Computed values

Within PBEsol, trigonal SrCd5Bi4 [P-3m1] ([11-20] axis strained uniaxially by +0.5%) is found to have a mean atomic volume of 30.0 Å³/atom.
trigonal Cu6Hf2TaAs6 [P-31m] (biaxial ε∥ = -3%, (11-20) plane) was studied in PET-OMAD-S (machine-learned potential), where its strain energy Es equals 15.44 meV atom⁻¹ and its ⟨σ∥⟩ (tension positive) equals -5.418 GPa.
Within PBEsol, rhombohedral Sc2Fe17 [R-3m] is found to have a theoretical density of 7.638 g/cm3, a ⟨dNN⟩ of 2.382 Å, a unit-cell parameter a of 8.050 Å, a c of 12.08 Å and an average Sc-site bond length (19 nearest neighbors) of 2.967 Å.
tetragonal WCo2Rh [I4/mmm] (under 5 GPa) was studied in PET-OMat-S (machine-learned potential), where its mean atomic volume equals 12.5 Å³/atom.
triclinic HgMg2Zn2STe4 [P1] was studied in PBEsol, where its harmonic mean of the directional hole effective masses equals 0.268 m0.
NaBaAgGeS4 [I-4] was studied in PBEsol, where its E_f equals -1.01 eV per atom.
tetragonal BaAu2Al2 [P4/nmm] (under 0.5 GPa) was studied in r²SCAN, where its calculated VBM–CBM gap equals 0.00 eV.
zircon-type bismuth orthovanadate was studied in HSE06+BSE, where its binding energy Eb of the lowest-energy direct exciton equals 0.463 eV, its energy of the lowest optically active exciton equals 3.268 eV and its index of refraction at 589 nm (excitons included) equals 2.469. Measurements on BiVO4 (phase not stated) find a refractive index of 2.45 (at 670 nm, mean index).
ReFe2Al [F-43m] (on the lattice of MnFe2Al) was studied in SevenNet-0 (machine-learned potential), where its compression modulus equals 228 GPa.
trigonal SrScNi2Ga2 [P-3m1] was studied in r²SCAN, where its E_f equals -0.53 eV per atom.
rhombohedral Zr2IrRu3 [R-3m] was studied in r²SCAN, where its unit-cell parameter a equals 5.140 Å, its c equals 12.98 Å, its theoretical density equals 11.37 g/cm3, its ⟨dNN⟩ equals 2.729 Å, its shortest bond length from Ru to its first coordination sphere equals 2.570 Å and its longest Ru–X distance (X = first-shell neighbor) equals 2.624 Å.
tetragonal TiFePt2 [I4/mmm] was studied in PET-OMat-S (machine-learned potential), where its mean atomic volume equals 14.5 Å³/atom.
Within r²SCAN, trigonal LiCu2F6 [P321] is found to have an E_f of -2.05 eV per atom.
monoclinic Au6In5 [C2/m] ([100] axis strained uniaxially by -1.5%) was studied in HSE06, where its calculated VBM–CBM gap equals 0.00 eV.
Within PET-OMAD-S (machine-learned potential), tetragonal MgTaRuCu [P4222] is found to have a compression modulus of 148 GPa.
Within PBEsol, tetragonal VMnGa [I4mm] is found to have a N(E) within ~0.2 eV of EF of 1.047 states/eV per atom, an average Fermi velocity of 2.094 10⁵ m/s, a polycrystalline shear modulus in the Voigt-Reuss-Hill approximation of 93.79 GPa, a polycrystalline Young's modulus (Hill) of 243.4 GPa, an elastic stiffness coefficient c11 of 318.0 GPa and an elastic stiffness coefficient c12 of 154.3 GPa.